DFT results

compound  case  method  remark  energy relative to 0.833 anatase TiO2 + 0.167 rutile SnO2 [meV per formula unit]
superlattice of alternating (001) layers of anatase TiO2 and SnO2  repeating sequence of 5 then 1 cation planes, unstressed cell  HSE06 on r2SCAN+rVV10 geometries  not checked against measurements  79.5